DFT results

Formula  Space group  Method  Result
CuAl  Pnma, no. 62  r2SCAN  states at the Fermi level per eV per atom of its element (Cu 3d) 0.058; states at the Fermi level per eV per atom of its element (Al 3p) 0.20
Ca2Ni3Zn  P6_3/mmc, no. 194  r2SCAN  states at the Fermi level per eV per atom of its element (Ca 3d) 0.40; states at the Fermi level per eV per atom of its element (Ni 3d) 0.57; states at the Fermi level per eV per atom of its element (Zn 3d) 0.010
Cr2Ru3Ir3  Pm, no. 6  r2SCAN  states at the Fermi level per eV per atom of its element (Cr 3d) 0.76; states at the Fermi level per eV per atom of its element (Ru 4d) 0.68; states at the Fermi level per eV per atom of its element (Ir 5d) 0.48
Ca2Zn2Al  Immm, no. 71  r2SCAN  states at the Fermi level per eV per atom of its element (Ca 3d) 0.46; states at the Fermi level per eV per atom of its element (Zn 3d) 0.007; states at the Fermi level per eV per atom of its element (Al 3p) 0.40
YbCdP2O7  P-1  r2SCAN  states at the Fermi level per eV per atom of its element (Yb 5d) 0.010; states at the Fermi level per eV per atom of its element (Yb 4f) 3.35; states at the Fermi level per eV per atom of its element (Cd 4d) 0.00; states at the Fermi level per eV per atom of its element (P 3p) 0.003; states at the Fermi level per eV per atom of its element (O 2p) 0.004
Ca2Fe2O7  Imma  r2SCAN+U  states at the Fermi level per eV per atom of its element (Ca 3d) 0.014; states at the Fermi level per eV per atom of its element (Fe 3d) 0.071; states at the Fermi level per eV per atom of its element (O 2p) 0.23
MnAg4Au3  C2/m, no. 12  r2SCAN  states at the Fermi level per eV per atom of its element (Mn 3d) 0.48; states at the Fermi level per eV per atom of its element (Ag 4d) 0.043; states at the Fermi level per eV per atom of its element (Au 5d) 0.090
Mn2Ni4Zn2C  I4/mmm, no. 139  r2SCAN  states at the Fermi level per eV per atom of its element (Mn 3d) 0.15; states at the Fermi level per eV per atom of its element (Ni 3d) 0.22; states at the Fermi level per eV per atom of its element (Zn 3d) 0.004; states at the Fermi level per eV per atom of its element (C 2p) 0.11
Sr4Ga2Si5  P2/m, no. 10  r2SCAN  states at the Fermi level per eV per atom of its element (Sr 4d) 0.31; states at the Fermi level per eV per atom of its element (Ga 4s) 0.015; states at the Fermi level per eV per atom of its element (Ga 4p) 0.24; states at the Fermi level per eV per atom of its element (Si 3p) 0.29
Ba4Ir6O19  I23, no. 197  r2SCAN  states at the Fermi level per eV per atom of its element (Ba 5d) 0.032; states at the Fermi level per eV per atom of its element (Ir 5d) 0.69; states at the Fermi level per eV per atom of its element (O 2p) 0.19
La2CuCdAs2O2  P-4m2, no. 115  r2SCAN  states at the Fermi level per eV per atom of its element (La 5d) 0.055; states at the Fermi level per eV per atom of its element (La 4f) 0.022; states at the Fermi level per eV per atom of its element (Cu 3d) 0.28; states at the Fermi level per eV per atom of its element (Cd 4d) 0.025; states at the Fermi level per eV per atom of its element (As 4s) 0.007; states at the Fermi level per eV per atom of its element (As 4p) 0.58
Y4CoPd  C2/c, no. 15  r2SCAN  states at the Fermi level per eV per atom of its element (Y 4d) 0.72; states at the Fermi level per eV per atom of its element (Co 3d) 0.30; states at the Fermi level per eV per atom of its element (Pd 4d) 0.12
Rb2TaPo3O12  R-3m, no. 166  r2SCAN  states at the Fermi level per eV per atom of its element (Ta 5d) 0.13; states at the Fermi level per eV per atom of its element (Po 6p) 0.021; states at the Fermi level per eV per atom of its element (O 2p) 0.18
La2IrPt3Ga4  P-4m2, no. 115  r2SCAN  states at the Fermi level per eV per atom of its element (La 5d) 0.93; states at the Fermi level per eV per atom of its element (La 4f) 0.12; states at the Fermi level per eV per atom of its element (Ir 5d) 0.40; states at the Fermi level per eV per atom of its element (Pt 5d) 0.27; states at the Fermi level per eV per atom of its element (Ga 4s) 0.066; states at the Fermi level per eV per atom of its element (Ga 4p) 0.58
RbK2Cu2Cl6  C2/m, no. 12  r2SCAN+U+rVV10  states at the Fermi level per eV per atom of its element (Cu 3d) 1.40; states at the Fermi level per eV per atom of its element (Cl 3p) 0.28
Hf3Sn  Pm-3m  r2SCAN  states at the Fermi level per eV per atom of its element (Hf 5d) 0.64; states at the Fermi level per eV per atom of its element (Sn 5s) 0.017; states at the Fermi level per eV per atom of its element (Sn 5p) 0.29
TiCoNiRh  Pmmm, no. 47  r2SCAN  states at the Fermi level per eV per atom of its element (Ti 3d) 0.32; states at the Fermi level per eV per atom of its element (Co 3d) 0.76; states at the Fermi level per eV per atom of its element (Ni 3d) 0.30; states at the Fermi level per eV per atom of its element (Rh 4d) 0.34
MgNi3Ga2  P6_3/mmc, no. 194  r2SCAN  states at the Fermi level per eV per atom of its element (Ni 3d) 0.39; states at the Fermi level per eV per atom of its element (Ga 4s) 0.036; states at the Fermi level per eV per atom of its element (Ga 4p) 0.29
Ca2RhPt3Al4  P-4m2  r2SCAN  states at the Fermi level per eV per atom of its element (Ca 3d) 0.28; states at the Fermi level per eV per atom of its element (Rh 4d) 0.23; states at the Fermi level per eV per atom of its element (Pt 5d) 0.17; states at the Fermi level per eV per atom of its element (Al 3p) 0.41
AgZnGa2  Pmna, no. 53  r2SCAN  states at the Fermi level per eV per atom of its element (Ag 4d) 0.053; states at the Fermi level per eV per atom of its element (Zn 3d) 0.009; states at the Fermi level per eV per atom of its element (Ga 4s) 0.10; states at the Fermi level per eV per atom of its element (Ga 4p) 0.28
La5Fe3Ga2  I213  r2SCAN  states at the Fermi level per eV per atom of its element (La 5d) 0.61; states at the Fermi level per eV per atom of its element (La 4f) 0.084; states at the Fermi level per eV per atom of its element (Fe 3d) 0.80; states at the Fermi level per eV per atom of its element (Ga 4s) 0.019; states at the Fermi level per eV per atom of its element (Ga 4p) 0.40
HoIr  Pm-3m, no. 221  r2SCAN  states at the Fermi level per eV per atom of its element (Ho 5d) 0.12; states at the Fermi level per eV per atom of its element (Ir 5d) 0.34
Ti5Zn2C3  R-3m, no. 166  r2SCAN  states at the Fermi level per eV per atom of its element (Ti 3d) 0.61; states at the Fermi level per eV per atom of its element (Zn 3d) 0.014; states at the Fermi level per eV per atom of its element (C 2p) 0.062
ScHfPt  Pnma, no. 62  r2SCAN  states at the Fermi level per eV per atom of its element (Sc 3d) 0.73; states at the Fermi level per eV per atom of its element (Hf 5d) 0.52; states at the Fermi level per eV per atom of its element (Pt 5d) 0.10